{"compound": "glassy HfO₂", "system": "reaction Hf-O + H2 → Hf-H + H-O of one molecule with one Hf-O bond, at one 1.92 Å bond picked for a low transition state, with the attacked Hf bonded to 7 O, and the leaving O to 2 Hf at an angle of 113° to the bond, in the product", "method": "r2SCAN+rVV10", "remark": "a learned potential made the glass; other bonds change too; the attacked bond doesn't fully break", "separation between the Hf under attack and the departing O [angstrom]": 2.05, "distance between the attacked Hf and the attacking H of the molecule [angstrom]": 2.07, "distance between the attacking H of the molecule and the transferred H [angstrom]": 2.01, "r(leaving O···transferred H) [angstrom]": 0.97}